First-principles data

compound  space group  system  theory  remark  result
cubic ZnTe  F-43m  Mg_{Zn} center, uncharged defects, concentration 1×10^20 cm^-3  HSE06 (partly with r2SCAN force constants) + T-matrix and Boltzmann transport  the same calculation in r2SCAN missed its lab check; the change in the bonds probably reaches beyond the atoms calculated  κL (300 K, boundary MFP 20 nm) 2.83 W/(m·K); κL (300 K, boundary MFP 100 nm) 5.95 W/(m·K); κL (300 K, boundary MFP 1000 nm) 11.5 W/(m·K)
bixbyite In₂O₃  Ia-3  Ni_{In} center, S₆ In site, charge state -1, 2 unpaired electrons, phonon scattering by free carriers neglected  HSE06 (partly with r2SCAN force constants) + T-matrix and Boltzmann transport  the same calculation in r2SCAN missed its lab check on dopants that give free carriers; the defect's scattering is probably a little low; leaves out scattering by the defect's spin or reorientation  lattice thermal conductivity κL (300 K, 1e17 defects/cm³) 12.8 W/(m·K); kL (300 K, defect conc. 1e18 cm⁻³) 12.8 W/(m·K); 300 K lattice thermal conductivity at a defect density of 1E19 cm-3 12.7 W/(m·K); phononic thermal conductivity at room temperature with 1 × 10²⁰ defects per cubic centimeter 12.3 W/(m·K); lattice part of the thermal conductivity at room temperature with 1 × 10²¹ defects per cm³ 10.3 W/(m·K)
rhombohedral ZnInGaO₄  R3m  Ce_{Zn} center, ordered host, 1×10²⁰ defects per cm³ in charge state +2, excluding free-carrier scattering  r2SCAN + T-matrix and Boltzmann transport  this method missed its lab check on dopants that give free carriers; the defect's scattering is probably a little low; the real, disordered material conducts heat much less well  lattice thermal conductivity perpendicular to the c axis at room temperature 15.8 W/(m·K); lattice thermal conductivity along the c axis at room temperature 10.3 W/(m·K)
corundum-type Ga₂O₃  -  As_{O} center, orientationally averaged, +5 charge state, As displaced on relaxation into an interstitial–vacancy-like pair, without phonon–carrier scattering  PBEsol (partly with r2SCAN force constants) + T-matrix and Boltzmann transport  the same calculation in r2SCAN missed its lab check on dopants that give free carriers; the defect's scattering is probably a little low  lattice thermal conductivity κL (300 K, 1e17 defects/cm³) 15.2 W/(m·K); kL (300 K, defect conc. 1e18 cm⁻³) 15.0 W/(m·K); 300 K lattice thermal conductivity at a defect density of 1E19 cm-3 13.6 W/(m·K); phononic thermal conductivity at room temperature with 1 × 10²⁰ defects per cubic centimeter 8.41 W/(m·K)